Relaxed structures from a DFT study of interstitial C at the Lomer edge dislocation in Ge (Fd-3m)

They can include metastable forms and reference structures, such as a clean host or a free molecule. Learned potentials proposed many of the starting structures, and made any amorphous part.

The defect in the dipole's cell (CGe560), relaxed in r2SCAN:
561
Lattice="19.962 -20.1924 -2.0262 19.9653 20.1924 1.9898 0 0 16.0607" pbc="T T T"
Ge 20.001 -18.03 -0.019
Ge 18.109 -16.553 -0.018
Ge 22.121 -16.594 -0.021
Ge 20.474 -12.276 -0.019
Ge 24.492 -12.28 -0.024
Ge 16.57 -12.209 -0.014
Ge 12.636 -12.087 -0.012
Ge 26.566 -10.864 -0.026
Ge 14.644 -10.765 -0.014
Ge 18.546 -10.795 -0.016
Ge 22.489 -10.831 -0.022
Ge 10.638 -10.742 -0.01
Ge 8.65 -6.755 -0.008
Ge 12.646 -6.758 -0.012
Ge 16.521 -6.605 -0.013
Ge 20.397 -6.499 -0.02
Ge 24.434 -6.471 -0.027
Ge 28.57 -6.338 -0.031
Ge 32.673 -6.332 -0.034
Ge 10.649 -5.46 -0.01
Ge 14.514 -5.255 -0.012
Ge 6.786 -5.247 -0.007
Ge 18.363 -5.058 -0.016
Ge 22.345 -5.05 -0.023
Ge 26.416 -4.988 -0.033
Ge 34.815 -4.957 -0.033
Ge 30.626 -4.816 -0.039
Ge 9.41 -1.297 -0.009
Ge 11.906 -1.298 -0.009
Ge 5.633 -0.812 -0.003
Ge 15.69 -0.809 -0.012
Ge 1.591 -0.737 -0.001
Ge 19.751 -0.731 -0.006
Ge 23.77 -0.743 -0.025
Ge 37.467 -0.686 -0.034
Ge 33.347 -0.553 -0.029
Ge 19.661 -19.441 1.989
Ge 22.316 -15.16 1.986
Ge 18.326 -15.135 1.988
Ge 20.372 -13.705 1.986
Ge 24.412 -13.747 1.983
Ge 16.492 -13.582 1.991
Ge 10.643 -9.409 2
Ge 14.653 -9.423 1.994
Ge 18.553 -9.401 1.991
Ge 22.496 -9.378 1.985
Ge 26.571 -9.36 1.982
Ge 30.615 -9.353 1.979
Ge 8.631 -8.084 2
Ge 12.657 -8.089 1.996
Ge 16.582 -7.979 1.993
Ge 20.486 -7.927 1.989
Ge 24.503 -7.935 1.984
Ge 28.589 -7.85 1.981
Ge 10.654 -4.16 1.998
Ge 6.877 -3.886 2
Ge 14.434 -3.892 1.996
Ge 18.193 -3.636 1.99
Ge 22.176 -3.618 1.986
Ge 26.307 -3.539 1.983
Ge 34.944 -3.496 1.976
Ge 30.642 -3.301 1.98
Ge 8.883 -2.584 1.998
Ge 12.429 -2.59 1.997
Ge 5.193 -2.208 2.003
Ge 16.12 -2.214 1.992
Ge 20.082 -2.16 1.99
Ge 24.113 -2.155 1.986
Ge 28.315 -2.064 1.983
Ge 37.135 -2.107 1.972
Ge 32.966 -1.981 1.976
Ge 25.711 1.567 1.987
Ge 8.274 1.976 2.001
Ge 13.051 1.976 1.994
Ge 4.085 2.117 2.005
Ge 17.259 2.132 1.99
Ge 21.358 2.214 1.988
Ge 35.976 2.227 1.973
Ge 28.532 2.513 1.981
Ge 32.242 2.641 1.978
Ge 10.658 3.238 1.998
C 24.864 3.207 1.996
Ge 6.293 3.494 2.001
Ge 15.03 3.498 1.994
Ge 19.191 3.619 1.991
Ge 23.114 3.87 1.987
Ge 34.285 3.913 1.976
Ge 26.521 4.146 1.981
Ge 30.367 4.129 1.98
Ge 8.62 7.816 1.999
Ge 12.678 7.819 1.996
Ge 16.76 7.926 1.994
Ge 20.748 7.964 1.988
Ge 24.66 8.002 1.984
Ge 28.585 8.139 1.981
Ge 10.649 9.32 1.998
Ge 14.688 9.339 1.995
Ge 18.744 9.4 1.991
Ge 22.689 9.425 1.985
Ge 26.579 9.454 1.983
Ge 24.738 13.604 1.984
Ge 16.828 13.747 1.993
Ge 20.859 13.718 1.989
Ge 18.915 15.17 1.99
Ge 22.898 15.151 1.987
Ge 20.029 -18.033 3.996
Ge 18.148 -16.551 3.996
Ge 22.137 -16.593 3.993
Ge 20.474 -12.277 3.995
Ge 24.492 -12.281 3.991
Ge 16.569 -12.212 3.999
Ge 12.629 -12.098 3.992
Ge 26.566 -10.864 3.989
Ge 14.639 -10.774 3.995
Ge 18.546 -10.797 3.998
Ge 22.489 -10.832 3.992
Ge 10.643 -10.737 4.014
Ge 8.65 -6.755 4.008
Ge 12.647 -6.759 4.004
Ge 16.521 -6.605 4.001
Ge 20.397 -6.5 3.996
Ge 24.434 -6.472 3.995
Ge 28.569 -6.339 3.993
Ge 32.674 -6.333 3.991
Ge 10.649 -5.461 4.005
Ge 14.514 -5.255 4.003
Ge 6.787 -5.246 4.008
Ge 18.364 -5.058 3.997
Ge 22.345 -5.05 3.997
Ge 26.416 -4.988 3.999
Ge 34.815 -4.957 3.986
Ge 30.626 -4.816 3.998
Ge 9.411 -1.295 4.004
Ge 11.907 -1.297 4.003
Ge 5.633 -0.81 4.01
Ge 15.69 -0.808 3.995
Ge 1.59 -0.735 4.011
Ge 19.75 -0.732 3.986
Ge 23.769 -0.744 3.999
Ge 37.467 -0.685 3.977
Ge 33.346 -0.551 3.98
Ge 7.866 0.562 4.008
Ge 13.453 0.561 4
Ge 3.751 0.699 4.012
Ge 17.576 0.703 3.993
Ge 21.646 0.766 3.984
Ge 35.579 0.821 3.982
Ge 29.32 1.281 3.989
Ge 31.809 1.32 3.977
Ge 10.651 4.771 4.005
Ge 6.428 4.955 4.008
Ge 14.869 4.959 4.001
Ge 18.934 5.055 3.997
Ge 22.823 5.163 4.026
Ge 34.442 5.269 3.982
Ge 30.548 5.462 3.976
Ge 8.592 6.298 4.006
Ge 12.704 6.3 4.003
Ge 16.836 6.458 4
Ge 20.817 6.58 4.029
Ge 24.699 6.665 4.023
Ge 28.605 6.835 4.007
Ge 32.562 6.754 3.971
Ge 14.692 10.842 4.003
Ge 18.751 10.844 4.004
Ge 22.693 10.819 3.994
Ge 26.59 10.791 3.992
Ge 24.665 12.236 3.993
Ge 12.678 12.348 4.004
Ge 16.749 12.284 4.003
Ge 20.762 12.293 3.997
Ge 19.094 16.603 3.998
Ge 23.082 16.567 3.995
Ge 21.2 18.047 3.995
Ge 27.992 -0.737 4.07
Ge 26.734 5.354 4.061
Ge 25.821 0.55 4.174
Ge 19.672 -19.439 6.004
Ge 22.321 -15.16 6.001
Ge 18.337 -15.134 6.004
Ge 20.379 -13.704 6.002
Ge 24.416 -13.747 5.998
Ge 16.501 -13.583 6.006
Ge 10.647 -9.405 6.021
Ge 14.651 -9.428 6.005
Ge 18.551 -9.403 6.006
Ge 22.493 -9.381 6.001
Ge 26.57 -9.364 5.999
Ge 30.615 -9.355 5.996
Ge 8.634 -8.08 6.019
Ge 12.66 -8.086 6.014
Ge 16.58 -7.983 6.006
Ge 20.485 -7.928 6.004
Ge 24.501 -7.94 6.001
Ge 28.588 -7.854 6
Ge 10.655 -4.158 6.011
Ge 6.877 -3.883 6.013
Ge 14.435 -3.889 6.008
Ge 18.191 -3.633 6.001
Ge 22.167 -3.62 6.007
Ge 26.299 -3.532 6.013
Ge 34.944 -3.489 5.99
Ge 30.655 -3.309 6.028
Ge 8.883 -2.582 6.011
Ge 12.429 -2.587 6.011
Ge 5.194 -2.205 6.017
Ge 16.118 -2.209 6.004
Ge 20.076 -2.149 5.999
Ge 24.093 -2.146 6.022
Ge 37.137 -2.103 5.986
Ge 32.972 -1.972 5.995
Ge 8.275 1.975 6.016
Ge 13.034 1.974 6.008
Ge 4.096 2.116 6.019
Ge 17.211 2.117 6.002
Ge 21.23 2.158 5.998
Ge 25.171 2.205 5.968
Ge 36.038 2.221 5.987
Ge 28.82 2.582 5.999
Ge 32.357 2.602 5.985
Ge 10.652 3.236 6.011
Ge 6.297 3.494 6.015
Ge 15.006 3.496 6.008
Ge 19.123 3.609 5.998
Ge 23.092 3.657 5.97
Ge 26.83 3.904 5.998
Ge 34.361 3.906 5.988
Ge 30.58 4.171 5.992
Ge 8.621 7.815 6.014
Ge 12.679 7.818 6.012
Ge 16.761 7.924 6.01
Ge 20.742 7.978 6.032
Ge 24.657 8.033 6.019
Ge 28.593 8.148 6.017
Ge 10.649 9.319 6.013
Ge 14.689 9.338 6.011
Ge 18.736 9.408 6.024
Ge 22.682 9.441 6.012
Ge 26.587 9.465 6.009
Ge 24.738 13.606 6
Ge 16.828 13.748 6.012
Ge 20.86 13.718 6.006
Ge 18.916 15.171 6.006
Ge 22.898 15.152 6.003
Ge 28.335 -2.083 6.077
Ge 20.035 -18.033 8.012
Ge 22.142 -16.592 8.009
Ge 18.156 -16.549 8.012
Ge 20.475 -12.278 8.011
Ge 24.493 -12.283 8.007
Ge 16.571 -12.213 8.016
Ge 12.643 -12.086 8.019
Ge 26.567 -10.868 8.005
Ge 10.637 -10.753 8.02
Ge 14.649 -10.764 8.017
Ge 18.547 -10.798 8.014
Ge 22.489 -10.834 8.008
Ge 12.652 -6.751 8.018
Ge 8.654 -6.746 8.022
Ge 16.519 -6.608 8.014
Ge 20.394 -6.501 8.013
Ge 24.428 -6.478 8.011
Ge 28.567 -6.34 8.009
Ge 32.678 -6.341 8.012
Ge 10.653 -5.455 8.02
Ge 6.788 -5.241 8.021
Ge 14.518 -5.249 8.017
Ge 18.361 -5.058 8.01
Ge 22.341 -5.053 8.016
Ge 26.407 -4.993 8.015
Ge 34.81 -4.95 7.999
Ge 30.633 -4.83 8.023
Ge 9.408 -1.298 8.02
Ge 11.902 -1.3 8.02
Ge 5.636 -0.81 8.026
Ge 15.671 -0.814 8.014
Ge 1.598 -0.736 8.028
Ge 19.705 -0.746 8.011
Ge 23.741 -0.703 8.011
Ge 37.481 -0.686 7.995
Ge 27.847 -0.582 8.012
Ge 33.377 -0.553 8.001
Ge 7.867 0.562 8.024
Ge 13.441 0.561 8.016
Ge 3.755 0.7 8.027
Ge 17.549 0.7 8.011
Ge 21.588 0.75 8.008
Ge 25.611 0.82 7.997
Ge 35.603 0.826 7.997
Ge 29.358 1.301 8.008
Ge 31.847 1.316 8
Ge 10.652 4.769 8.02
Ge 6.431 4.954 8.024
Ge 14.871 4.956 8.016
Ge 18.937 5.038 8.01
Ge 22.913 5.06 7.997
Ge 26.736 5.273 8.003
Ge 34.453 5.267 7.997
Ge 30.592 5.475 8.001
Ge 8.595 6.296 8.021
Ge 12.706 6.299 8.018
Ge 16.843 6.453 8.014
Ge 20.869 6.506 8.008
Ge 24.732 6.63 8.004
Ge 28.601 6.783 8.003
Ge 32.588 6.774 7.999
Ge 14.694 10.838 8.021
Ge 22.692 10.828 8.018
Ge 26.593 10.798 8.016
Ge 18.748 10.85 8.028
Ge 24.667 12.242 8.012
Ge 12.68 12.344 8.023
Ge 16.746 12.288 8.024
Ge 20.76 12.298 8.017
Ge 19.095 16.608 8.011
Ge 23.083 16.572 8.008
Ge 21.2 18.051 8.009
Ge 19.672 -19.439 10.02
Ge 22.321 -15.16 10.018
Ge 18.337 -15.134 10.022
Ge 20.379 -13.704 10.019
Ge 24.416 -13.747 10.014
Ge 16.5 -13.583 10.025
Ge 10.647 -9.404 10.02
Ge 14.651 -9.426 10.029
Ge 18.549 -9.404 10.022
Ge 22.491 -9.385 10.016
Ge 26.569 -9.368 10.013
Ge 30.617 -9.359 10.009
Ge 8.634 -8.08 10.025
Ge 12.661 -8.085 10.022
Ge 16.58 -7.979 10.027
Ge 20.482 -7.931 10.019
Ge 24.498 -7.946 10.015
Ge 28.587 -7.859 10.011
Ge 10.653 -4.159 10.029
Ge 6.876 -3.884 10.031
Ge 14.431 -3.891 10.027
Ge 18.182 -3.64 10.02
Ge 22.165 -3.61 10.017
Ge 26.278 -3.519 10.013
Ge 34.945 -3.49 10.007
Ge 30.62 -3.269 10.01
Ge 8.881 -2.583 10.029
Ge 12.427 -2.588 10.028
Ge 5.194 -2.205 10.034
Ge 16.112 -2.211 10.023
Ge 20.062 -2.157 10.02
Ge 24.085 -2.125 10.017
Ge 37.14 -2.103 10.003
Ge 28.249 -1.997 10.013
Ge 32.971 -1.974 10.007
Ge 8.276 1.975 10.032
Ge 13.03 1.973 10.025
Ge 4.098 2.116 10.036
Ge 17.204 2.115 10.021
Ge 21.223 2.158 10.018
Ge 25.161 2.213 10.015
Ge 36.047 2.224 10.004
Ge 28.824 2.596 10.01
Ge 32.371 2.603 10.009
Ge 10.652 3.236 10.028
Ge 6.299 3.494 10.031
Ge 15.002 3.496 10.025
Ge 19.118 3.606 10.021
Ge 23.092 3.653 10.017
Ge 26.827 3.911 10.011
Ge 34.371 3.91 10.008
Ge 30.594 4.173 10.01
Ge 8.623 7.812 10.03
Ge 12.682 7.815 10.027
Ge 16.769 7.917 10.023
Ge 20.775 7.929 10.019
Ge 24.665 7.996 10.014
Ge 28.589 8.113 10.012
Ge 10.652 9.315 10.028
Ge 14.696 9.331 10.024
Ge 18.76 9.38 10.022
Ge 22.695 9.42 10.016
Ge 26.589 9.444 10.013
Ge 24.738 13.616 10.013
Ge 20.857 13.729 10.019
Ge 16.821 13.76 10.023
Ge 18.913 15.178 10.02
Ge 22.897 15.159 10.016
Ge 20.029 -18.033 12.029
Ge 18.148 -16.551 12.029
Ge 22.137 -16.593 12.025
Ge 20.472 -12.279 12.028
Ge 24.491 -12.283 12.023
Ge 16.568 -12.212 12.033
Ge 12.629 -12.098 12.044
Ge 26.566 -10.868 12.021
Ge 14.638 -10.773 12.038
Ge 18.544 -10.797 12.031
Ge 22.487 -10.835 12.025
Ge 10.643 -10.736 12.026
Ge 8.65 -6.755 12.036
Ge 12.647 -6.758 12.033
Ge 16.521 -6.603 12.034
Ge 20.394 -6.501 12.024
Ge 24.429 -6.477 12.018
Ge 28.567 -6.34 12.012
Ge 32.679 -6.341 12.005
Ge 10.649 -5.46 12.036
Ge 14.513 -5.253 12.035
Ge 6.787 -5.246 12.037
Ge 18.363 -5.054 12.032
Ge 22.341 -5.053 12.019
Ge 26.408 -4.993 12.011
Ge 34.815 -4.956 12.011
Ge 30.634 -4.83 11.996
Ge 9.408 -1.298 12.037
Ge 11.902 -1.3 12.036
Ge 5.636 -0.811 12.042
Ge 15.671 -0.814 12.032
Ge 1.597 -0.737 12.044
Ge 19.705 -0.747 12.029
Ge 23.741 -0.703 12.023
Ge 37.481 -0.686 12.01
Ge 27.846 -0.582 12.015
Ge 33.377 -0.553 12.012
Ge 7.866 0.562 12.04
Ge 13.441 0.561 12.033
Ge 3.755 0.7 12.043
Ge 17.549 0.7 12.031
Ge 21.587 0.75 12.027
Ge 25.611 0.819 12.034
Ge 35.603 0.826 12.011
Ge 29.358 1.301 12.013
Ge 31.847 1.317 12.019
Ge 10.652 4.769 12.036
Ge 6.431 4.953 12.04
Ge 14.871 4.956 12.033
Ge 18.937 5.038 12.03
Ge 22.913 5.061 12.037
Ge 26.735 5.274 12.019
Ge 34.453 5.267 12.018
Ge 30.591 5.475 12.019
Ge 8.595 6.296 12.038
Ge 12.707 6.298 12.035
Ge 16.842 6.453 12.032
Ge 20.869 6.506 12.031
Ge 24.732 6.63 12.023
Ge 28.601 6.783 12.021
Ge 32.588 6.774 12.018
Ge 14.7 10.83 12.032
Ge 22.692 10.828 12.013
Ge 26.593 10.798 12.011
Ge 18.748 10.851 12.016
Ge 24.667 12.242 12.016
Ge 12.688 12.33 12.034
Ge 16.746 12.288 12.023
Ge 20.76 12.299 12.02
Ge 19.097 16.607 12.029
Ge 23.083 16.571 12.026
Ge 21.201 18.05 12.026
Ge 19.661 -19.442 14.035
Ge 22.315 -15.161 14.034
Ge 18.325 -15.136 14.038
Ge 20.371 -13.706 14.036
Ge 24.412 -13.747 14.031
Ge 16.492 -13.582 14.041
Ge 10.642 -9.409 14.041
Ge 14.652 -9.423 14.04
Ge 18.551 -9.401 14.037
Ge 22.493 -9.381 14.031
Ge 26.57 -9.363 14.026
Ge 30.615 -9.355 14.023
Ge 8.63 -8.084 14.045
Ge 12.656 -8.088 14.041
Ge 16.581 -7.979 14.04
Ge 20.485 -7.927 14.034
Ge 24.501 -7.939 14.028
Ge 28.588 -7.854 14.022
Ge 10.653 -4.16 14.044
Ge 6.877 -3.887 14.046
Ge 14.433 -3.891 14.043
Ge 18.192 -3.631 14.041
Ge 22.167 -3.62 14.027
Ge 26.299 -3.531 14.013
Ge 34.947 -3.493 14.021
Ge 30.656 -3.309 13.991
Ge 8.882 -2.585 14.045
Ge 12.428 -2.589 14.044
Ge 5.193 -2.207 14.049
Ge 16.117 -2.21 14.04
Ge 20.077 -2.148 14.042
Ge 24.093 -2.146 14.012
Ge 28.334 -2.082 13.951
Ge 37.139 -2.105 14.017
Ge 32.974 -1.975 14.016
Ge 8.275 1.975 14.048
Ge 13.034 1.974 14.042
Ge 17.211 2.117 14.04
Ge 21.23 2.158 14.037
Ge 36.038 2.221 14.021
Ge 28.819 2.581 14.021
Ge 32.356 2.602 14.033
Ge 10.652 3.236 14.045
Ge 6.297 3.494 14.047
Ge 15.006 3.496 14.042
Ge 19.123 3.609 14.044
Ge 26.829 3.904 14.024
Ge 34.36 3.906 14.027
Ge 30.579 4.171 14.028
Ge 8.621 7.812 14.045
Ge 12.68 7.816 14.042
Ge 16.763 7.921 14.039
Ge 20.742 7.979 14.005
Ge 24.657 8.033 14.009
Ge 28.592 8.148 14.006
Ge 10.65 9.316 14.044
Ge 14.692 9.333 14.042
Ge 18.737 9.408 14.019
Ge 22.682 9.441 14.018
Ge 26.586 9.465 14.017
Ge 24.738 13.606 14.028
Ge 16.828 13.748 14.036
Ge 20.86 13.719 14.033
Ge 18.916 15.171 14.035
Ge 22.898 15.153 14.031
Ge 4.096 2.116 14.052
Ge 25.17 2.206 14.062
Ge 23.091 3.658 14.063
Ge 25.821 0.553 15.86
Ge 27.99 -0.737 15.958
Ge 13.452 0.56 16.048
Ge 17.576 0.703 16.048
Ge 35.58 0.821 16.025
Ge 29.32 1.281 16.032
Ge 31.809 1.319 16.041
Ge 14.87 4.959 16.048
Ge 18.935 5.054 16.045
Ge 22.823 5.163 16.008
Ge 34.441 5.27 16.032
Ge 26.733 5.354 15.962
Ge 30.547 5.462 16.044
Ge 16.837 6.457 16.049
Ge 20.816 6.581 16.009
Ge 24.699 6.665 16.004
Ge 28.604 6.835 16.016
Ge 32.561 6.754 16.046
Ge 14.693 10.839 16.046
Ge 18.751 10.843 16.04
Ge 22.693 10.819 16.037
Ge 26.59 10.791 16.034
Ge 24.665 12.237 16.035
Ge 12.679 12.345 16.046
Ge 16.749 12.284 16.044
Ge 20.762 12.293 16.04
Ge 19.096 16.604 16.044
Ge 23.083 16.567 16.041
Ge 21.201 18.048 16.041
Ge 7.866 0.561 16.055
Ge 3.751 0.698 16.058
Ge 21.646 0.767 16.052
Ge 10.651 4.771 16.051
Ge 6.428 4.954 16.055
Ge 8.592 6.297 16.054
Ge 12.704 6.299 16.051
